First-principles data

Ta3TiV2C6 (space group P3m1), B substituting for C (site 2 of 6), 1 in 24 | r²SCAN+rVV10 (remark: doubtful: the cells may differ in a second way, such as a distortion that only some of them made, so their differences needn't come from the stated change) | electronic DOS in a window of about ±0.4 eV centered on the Fermi energy 0.371 states/eV per atom
Sn₃TeSe₈ (space group R3̄m) | rVV10 | electronic DOS in a window of about ±0.4 eV centered on the Fermi energy 0.336 states/eV per atom | G_H 14.67 GPa | Hill-averaged Young's modulus 37.92 GPa | elastic modulus C11 80.11 GPa | elastic modulus C12 27.14 GPa | elastic modulus C13 15.35 GPa
ZrRh5Si (space group P4/mmm), neutral Ar interstitial, 28-atom cell | HSE12 | electronic DOS in a window of about ±0.4 eV centered on the Fermi energy 0.478 states/eV per atom
Zr6Ti3VAg2 (space group I4mm) | DFT (PBEsol) | electronic DOS in a window of about ±0.4 eV centered on the Fermi energy 1.198 states/eV per atom | spin polarization around the Fermi energy 0.89 %
NbMo₃Al₂C₂ (space group P3m1) | DFT-LDA | electronic DOS in a window of about ±0.4 eV centered on the Fermi energy 0.521 states/eV per atom
La₄GaSn₃ (space group Pmm2), Zn-for-Sn substitution (site 2 of 3), substituted fraction x = 1/12 | r2SCAN meta-GGA | electronic DOS in a window of about ±0.4 eV centered on the Fermi energy 0.836 states/eV per atom
rock-salt aluminum phosphide | DFT (PBEsol) (remark: doubtful) | electronic DOS in a window of about ±0.4 eV centered on the Fermi energy 0.302 states/eV per atom
Ti₂VMo₅N₄ (space group Pmm2), neutral vacancy on the N sublattice (next to 5 Mo and 1 V), 24-site supercell | OFR2 | electronic DOS in a window of about ±0.4 eV centered on the Fermi energy 0.580 states/eV per atom
Fe₅Co₄Ni (space group P4/m) | PBEsol+SOC | electronic DOS in a window of about ±0.4 eV centered on the Fermi energy 0.994 states/eV per atom | largest single-site spin moment (m_max) 2.687 Bohr magnetons | maximum absolute local orbital moment 0.066 Bohr magnetons
Mg4Pt2PdAg (space group R-3m), neutral Pd vacancy, 32-atom cell | BEEF-vdW | electronic DOS in a window of about ±0.4 eV centered on the Fermi energy 0.332 states/eV per atom
Sn₅Ge₄Si₃ (space group Cm) | optB88-vdW | electronic DOS in a window of about ±0.4 eV centered on the Fermi energy 0.151 states/eV per atom
Sc₂Ir₃Ga (space group P3̄m1), Zn-for-Ga substitution, substituted fraction x = 1/6 | r2SCAN meta-GGA | electronic DOS in a window of about ±0.4 eV centered on the Fermi energy 0.196 states/eV per atom
CaIrSn₃ (space group I4mm), neutral native Sn interstitial, 25-site supercell | r2SCAN meta-GGA | electronic DOS in a window of about ±0.4 eV centered on the Fermi energy 0.343 states/eV per atom
MgLa₂Rh₄Si₃ (space group P4̄m2), neutral native La interstitial, 30-site supercell | HSE06 hybrid DFT | electronic DOS in a window of about ±0.4 eV centered on the Fermi energy 0.381 states/eV per atom
Mg₃ScPt₁₂ (space group P4/mmm), neutral Mg-on-Pt antisite defect (site 5 of 5), 32-site supercell | r²SCAN+SOC | electronic DOS in a window of about ±0.4 eV centered on the Fermi energy 0.659 states/eV per atom
CaTi₂O₄ (space group Cmcm) | PBEsol+U | electronic DOS in a window of about ±0.4 eV centered on the Fermi energy 0.395 states/eV per atom